Computed values

r2SCAN+rVV10 gives zb-GaN:Mg,Ta with Mg on 16.7% and Ta on 8.33% of cation sites (stress-free, one quasi-random Ga36Mg8Ta4N48 cell) (remark: the same calculation in HSE06 missed its lab check) a calculated band gap (counting any defect levels) of 1.32 eV.